We ran MACE-MPA-0 (machine-learned potential) on Ag₉Cu (P4/m, No. 83) and found that its E_form is 0.03 eV/atom.